First-principles data

ordered In0.8Ga0.2P0.8As0.2 (space group #44)
functional: PBEsol
lowest optical phonon frequency at Γ (imaginary shown as negative): 45.75 cm-1

rutile-type ruthenium dioxide, (100) face, 11.2 Å thick film
functional: PBEsol
surface energy γ: 1.66 J/m^2

PtSnTe (space group Pca21), (100) surface, 9.7 Å film
functional: r2SCAN+SOC
remark: doubtful: it includes the strain energy of another functional's geometry
surface energy γ: 0.83 J/m^2

IrTi4Zr (space group #12)
functional: r²SCAN
cell parameter a: 9.808 angstrom
cell parameter along the b axis: 4.527 angstrom
unit-cell parameter c: 5.581 angstrom